bare RuO2(110) surface, ordered monolayer of the amine C12H27N (R-NH2 → RNH2*, R = dodecyl) / r2SCAN+rVV10 on rev-vdW-DF2 geometries (remark: this kind of calculation missed its lab check; r2SCAN+rVV10's magnetism here may be an artefact; at one density or more, not every molecule is bonded to the surface; at one density or more, without spin, though the layer may be magnetic) / packing density with the lowest energy per molecule among 2.55, 3.4 and 5.1 2.55 molecules/nm²